hafnium zirconate (No. 7), Zr vacancy, total magnetization (μB): 1 for q = -1, 0 for q = -2 by DFT (r2SCAN) (remark: the host also self-traps holes; from an extrapolated curve; such barriers missed their lab check, and real ones can be far lower) => classical capture barrier from the configuration-coordinate curves (hole capture at charge -2) 0.00 eV, Marcus capture barrier (hole capture at charge -2) 0.01 eV
diamond cubic Si (Fd-3m), interstitial N, net spin 0 μB at charge +1 and 1 μB at charge 0 by hybrid DFT (HSE06) (remark: such barriers missed their lab check, and real ones can be far lower) => classical capture barrier from the configuration-coordinate curves (hole capture at charge 0) 0.46 eV, Marcus capture barrier (hole capture at charge 0) 0.25 eV
α-aluminum(III) oxide (No. 167), S-on-O substitution, total magnetization (μB): 0 for q = +4, 1 for q = +3 by DD-r²SCAN (remark: it has rearranged away from the named sites; one charge is never the lowest (negative U); an unsure charge correction; the carrier changes its orbital on the way; from an extrapolated curve; such barriers missed their lab check, and real ones can be far lower) => classical capture barrier from the configuration-coordinate curves (electron capture at charge +4) 1.37 eV
m-hafnium(IV) oxide, Ru interstitial, total magnetization (μB): 1 for q = +1, 0 for q = 0 by DFT (r2SCAN) (remark: such barriers missed their lab check, and real ones can be far lower) => classical capture barrier from the configuration-coordinate curves (electron capture at charge +1) 0.15 eV, Marcus capture barrier (electron capture at charge +1) 0.11 eV
germanium-I, vacancy–F complex (V_Ge–Fᵢ), total magnetization (μB): 2 for q = -1, 1 for q = -2 by DFT (r2SCAN) (remark: the spin is unsure; a lower electronic state was found; the carrier changes its orbital on the way; from an extrapolated curve; such barriers missed their lab check, and real ones can be far lower) => classical capture barrier from the configuration-coordinate curves (electron capture at charge -1) 0.00 eV
4H-carborundum, Cl–vacancy complex (Cl_C–V_C), C(h)–C(h) pair, M = 1 μB (q = 0), M = 0 μB (q = -1) by DD-r²SCAN (remark: such barriers missed their lab check, and real ones can be far lower) => classical capture barrier from the configuration-coordinate curves (electron capture at charge 0) 0.00 eV, Marcus capture barrier (electron capture at charge 0) 0.00 eV
indium gallium zinc oxide (No. 10), O vacancy, cation-ordered structure, O site coordinated by 3 In + 1 Zn, average distance 2.12 Å, total magnetic moment 1 μB for q = +1 and 0 μB for q = 0, metastable configuration for q = 0 by DD-r²SCAN (remark: one charge is never the lowest (negative U); one vibration describes it poorly; from an extrapolated curve; such barriers missed their lab check, and real ones can be far lower) => classical capture barrier from the configuration-coordinate curves (electron capture at charge +1) 0.00 eV
baddeleyite (zirconium(IV) oxide), Co-on-Zr substitution, total magnetization (μB): 5 for q = +2, 4 for q = +1 by DD-r²SCAN (remark: the same atoms are lower as another defect; the spin is unsure; the host also self-traps holes; from an extrapolated curve; such barriers missed their lab check, and real ones can be far lower) => classical capture barrier from the configuration-coordinate curves (hole capture at charge +1) 0.02 eV, Marcus capture barrier (hole capture at charge +1) 0.03 eV
low quartz (silicon(IV) oxide), Se-on-O substitution, total magnetization (μB): 1 for q = +1, 0 for q = 0 by DD-r²SCAN (remark: such barriers missed their lab check, and real ones can be far lower) => classical capture barrier from the configuration-coordinate curves (hole capture at charge 0) 1.87 eV, Marcus capture barrier (hole capture at charge 0) 1.65 eV
wurtzite gallium mononitride (No. 186), Mn-on-Ga substitution, total magnetization (μB): 3 for q = +1, 4 for q = 0 by DFT (r2SCAN) (remark: from an extrapolated curve; such barriers missed their lab check, and real ones can be far lower) => classical capture barrier from the configuration-coordinate curves (electron capture at charge +1) 0.36 eV, classical capture barrier from the configuration-coordinate curves (hole capture at charge 0) 0.04 eV
β-trisilicon tetranitride (No. 176), Rh interstitial, total magnetization (μB): 2 for q = +1, 1 for q = 0 by HISS (remark: from an extrapolated curve; such barriers missed their lab check, and real ones can be far lower) => classical capture barrier from the configuration-coordinate curves (electron capture at charge +1) 1.42 eV
β-gallium sesquioxide, Tc-on-Ga substitution, Ga site with O coordination number 4 and average bond distance 1.84 Å, supercell moment 1 μB for charge +3, 2 μB for charge +2, metastable atomic arrangement for charge +2 by DD-r²SCAN (remark: such barriers missed their lab check, and real ones can be far lower) => classical capture barrier from the configuration-coordinate curves (electron capture at charge +3) 1.67 eV, Marcus capture barrier (electron capture at charge +3) 1.82 eV
zinc-blende SiGe (F-43m), interstitial Mn, an ordered alloy, net spin 4 μB at charge +1 and 3 μB at charge 0 by hybrid DFT (HSE06) (remark: the spin is unsure; from an extrapolated curve; such barriers missed their lab check, and real ones can be far lower) => classical capture barrier from the configuration-coordinate curves (electron capture at charge +1) 0.00 eV
bixbyite diindium trioxide (No. 206), Fe-on-In substitution, In site with O coordination number 6 and average bond distance 2.18 Å, supercell moment 3 μB for charge +2, 4 μB for charge +1, metastable atomic arrangement for charge +1 by DD-r²SCAN (remark: from an extrapolated curve; such barriers missed their lab check, and real ones can be far lower) => classical capture barrier from the configuration-coordinate curves (electron capture at charge +2) 1.01 eV